First-principles data

## (001)-oriented rock salt YN surface, 14.6 Å thin film
LDA results
electron affinity: 3.41 eV

## (11-20)-oriented CuPt-ordered Ga$_{2}$PAs surface, 6.0 Å thin film
HSE06@PBE results
electron affinity: 4.57 eV

## (0001)-oriented alpha-quartz SiO$_{2}$ surface, 7.3 Å thin film
PBE+D3 results
electron affinity: 4.77 eV
measured: SiO2 (amorphous): electron affinity 0.9 eV (300 K, approximate)

## monoclinic W$_{2}$MoS$_{3}$Se$_{3}$ [#8], two-dimensional structure, number of layers: 1
HSE06@PBE results
remark: doubtful
electron affinity: 3.41 eV

## GeSiO4 [Pmn21], (100) surface, 7.0 Å film
PBEsol results
electron affinity: 5.90 eV

## anatase-type ZrO2 [I41/amd], (110) surface, 4.2 Å film
HSE06@PBE results
electron affinity: 1.79 eV
measured: ZrO2 (phase not stated): electron affinity 2.07 eV

## Bi$_{2}$InSbTe$_{6}$, neutral Sb-on-Te antisite defect (next to 1 Bi and 2 In) in a sheet, 20-site supercell
PBE results
electron affinity: 5.08 eV

## rhombohedral Sb$_{2}$SeTe$_{2}$ [#160], two-dimensional structure, number of layers: 1
r²SCAN+rVV10 results
remark: doubtful
electron affinity: 4.07 eV